compound & symmetry & theory & remark & result \\
\hline
Nd2(HPO3)3·H2O & P21/c & r2SCAN & 4f levels left out & gap slope with pressure 25.2 meV/GPa; calculated gap slope with log volume -1.34 eV; calculated least direct gap slope with log volume -1.31 eV; hydrostatic bulk modulus 53.4 GPa \\
Rb$_2$ZnPu$_3$O$_{12}$ & R-3m, #166 & r2SCAN & - & nearest neighbours (Pu–O) 1.85 Å; nearest neighbours (Zn–O) 2.06 Å; nearest neighbours (Rb–O) 3.23 Å \\
Ta6W5Rh & Immm & r2SCAN & - & bulk modulus 258 GPa \\
ScPdPtAu & I-4m2, #119 & r2SCAN & - & shear modulus 65.5 GPa; Young's modulus 174 GPa; Poisson ratio 0.33; density 13.7 g/cm³; hydrostatic bulk modulus 168 GPa; universal anisotropy index 0.60 \\
Y$_2$TaPt$_4$Si$_3$ & P-4m2, #115 & r2SCAN & - & nearest neighbours (Pt–Si) 2.35 Å; nearest neighbours (Ta–Pt) 2.54 Å; nearest neighbours (Y–Si) 3.12 Å \\
Cu$_2$Sn$_3$ & R-3c, #167 & r2SCAN & - & volume 21 Å³/atom \\
Ag2TeO4 & C2/m & r2SCAN & - & elastic constant (C44) 13.0 GPa; elastic constant (C55) 45.9 GPa; elastic constant (C66) 27.4 GPa; elastic constant (C15) 25.5 GPa; elastic constant (C25) 13.8 GPa; elastic constant (C35) 39.4 GPa \\
Cs$_2$CuBr$_2$Cl$_2$ & Cmce, #64 & r2SCAN+rVV10 shifted to the HSE06 gap & - & refractive index at long wavelengths 1.83; electronic permittivity 3.35; refractive index at 589 nm 1.95; birefringence at long wavelengths 0.074; birefringence at 589 nm 0.066; onset of direct absorption at 1 per μm 2.74 eV \\
TlCeCuSe$_3$ & Cmcm, #63 & r2SCAN+rVV10 & - & electron mass (along a) 14 m_e \\
B20 CoGe & P213 & r2SCAN & - & elastic constant (C11) 249 GPa; elastic constant (C12) 106 GPa; elastic constant (C44) 93.0 GPa \\
cesium triborate (CsB$_3$O$_5$) & P2$_1$2$_1$2$_1$, #19 & r2SCAN & - & mean Bader charge (Cs) 0.91 e; mean Bader charge (B) 2.43 e; mean Bader charge (O) -1.64 e \\
Nb14AlSn & P4/mmm & r2SCAN & - & mean Bader charge (Nb) 0.08 e; mean Bader charge (Al) -0.22 e; mean Bader charge (Sn) -0.92 e \\
CuAgZn$_5$ & P4/mmm, #123 & r2SCAN & - & mean Bader basin volume (Cu) 13.8 Å³; mean Bader basin volume (Ag) 17.5 Å³; mean Bader basin volume (Zn) 14.7 Å³ \\
BaIn$_6$Sn & P4/mmm, #123 & r2SCAN & - & nearest neighbours (In–In) 2.84 Å; nearest neighbours (In–Sn) 3.08 Å; nearest neighbours (Ba–In) 3.81 Å \\
Y6RhPd2 & Immm & r2SCAN & - & reflectance (450 nm) 50 %; reflectance (550 nm) 56 %; reflectance (633 nm) 56 %; reflectance (650 nm) 56 % \\
Y$_6$ZnSe$_3$S$_2$ & C2/m, #12 & r2SCAN & - & nearest neighbours (Y–Zn) 2.78 Å; nearest neighbours (Y–S) 2.80 Å; nearest neighbours (Y–Se) 2.91 Å \\
Y4RhAu3 & P4/mmm & r2SCAN & - & states at the Fermi level 0.56 per eV per atom \\
Y2Ir3PdGe4 & P-4m2 & r2SCAN & - & mean Bader basin volume (Y) 15.3 Å³; mean Bader basin volume (Ir) 23.2 Å³; mean Bader basin volume (Pd) 18.6 Å³; mean Bader basin volume (Ge) 15.0 Å³ \\
CoAlTeO$_6$ & C2/c, #15 & r2SCAN+U & - & electron mass (along a) 5.8 m_e; electron mass (along b) 7.9 m_e; electron mass (along c) 50 m_e \\
Cs2Sr(SeO3)2 & R-3m & r2SCAN & - & calculated least direct gap slope with log volume -0.38 eV; hydrostatic bulk modulus 33.2 GPa \\
Ge3As4 & P-43m & HSE06 & - & calculated band gap 0.6 eV \\
NaAg(CO$_3$)$_2$ & R-3, #148 & r2SCAN & - & energy above hull 29 meV/atom; cohesive energy 4.83 eV/atom; density 3.70 g/cm³ \\
RbYCu$_2$Sb$_2$ & P-3m1, #164 & r2SCAN+rVV10 & - & mean Bader basin volume (Rb) 29.6 Å³; mean Bader basin volume (Y) 15.8 Å³; mean Bader basin volume (Cu) 19.2 Å³; mean Bader basin volume (Sb) 36.6 Å³ \\
CuFe$_2$Se$_4$ & Fd-3m, #227 & r2SCAN & - & reflectance (450 nm) 40 %; reflectance (550 nm) 40 %; reflectance (633 nm) 39 %; reflectance (650 nm) 38 % \\